With r2SCAN, we obtain for KCo2Se3 [P2_1/m] a net magnetization of 0.0 μ_B/atom.
With r2SCAN+rVV10, we obtain for TcH3C2O2Cl2 [P-1] a net magnetization of 0.0 μ_B/atom.
With r2SCAN, we obtain for Ta3MnFe8 [R3m] a net magnetization of 1.6 μ_B/atom.
Calculations on K2PuO4 [I4/mmm] with r2SCAN yield a net magnetization of 0.0 μ_B/atom.
Calculations on Ag2MgNiF6 [Fm-3m] with r2SCAN+U yield a net magnetization of 0.0 μ_B/atom.
Calculations on TaMn2FeC [P4/mmm] with r2SCAN yield a net magnetization of 0.1 μ_B/atom.
Calculations on V5Rh6Zn [Immm] with r2SCAN yield a net magnetization of 0.0 μ_B/atom.
With r2SCAN, we obtain for V5Rh4Pt [P4/mmm] a net magnetization of 0.0 μ_B/atom.